DFT results

hydrogenated silicon-rich silicon nitride (SRN, a-SiN:H, H atomic fraction 13%) represented by Si52N56H16, reaction Si-H + HCl → Si-Cl + H2 of one molecule with one Si-H bond, at one 1.49 Å bond picked as typical, with the attacked Si bonded to 1 H, 1 N and 2 Si, and the leaving H to 1 Si, before the molecule comes
functional: r²SCAN+rVV10
remark: the glass is a bond-switching model
net atomic charge on the attacked Si (Bader): 1.41 e
AIM charge on the departing hydrogen atom: -0.66 e

hydrogenated amorphous silicon-carbon alloy (a-SiC:H) with 42 at.% H (model composition Si40C44H60), reaction Si-C + CH3OH → Si-OCH3 + H-C of one molecule with one Si-C bond, bond length 1.89 Å (representative site), attacked Si bonded to 4 C, leaving C bonded to 2 H and 2 Si, angles to the bond 105°, 107° and 115°, precursor state with the molecule alongside
functional: r²SCAN+rVV10
remark: the glass is a bond-switching model
net atomic charge on the attacked Si (Bader): 2.75 e
AIM charge on the departing carbon atom: -1.44 e
Bader charge of the oxygen from the molecule: -1.17 e
Bader charge q(H) of the transferred atom: 0.58 e

fluorinated silicate glass (SiOF) containing 7 at.% F (Si36F8O68 cell), reaction Si-F + H2S → Si-SH + HF of one molecule with one Si-F bond, at one 1.58 Å bond picked as typical, with the attacked Si bonded to F at 1.58, O at 1.60, O at 1.62 and O at 1.62 Å, and the leaving F to 1 Si, before the molecule comes
functional: r²SCAN+rVV10
remark: the glass is a bond-switching model
net atomic charge on the attacked Si (Bader): 3.28 e
AIM charge on the departing fluorine atom: -0.84 e

organosilicate glass (SiCOH) with 25% of the bridging O atoms replaced by CH2 (Si32C16O48H32 supercell), reaction Si-O + H2S → Si-SH + H-O of one molecule with one Si-O bond, transition state for attack on a representative 1.62 Å Si–O bond, attacked Si coordinated by 4 O, leaving O by 2 Si at 136° to that bond
functional: r²SCAN+rVV10
remark: the glass is a bond-switching model; leaves out any barrier to the bond's final parting
net atomic charge on the attacked Si (Bader): 3.18 e
AIM charge on the departing oxygen atom: -1.53 e
Bader charge of the sulfur from the molecule: -0.53 e
Bader charge q(H) of the transferred atom: 0.63 e